Simulation summary

According to DFT (r2SCAN), HfWB2 (space group Amm2, #38) has a formation energy of -0.70 eV per atom.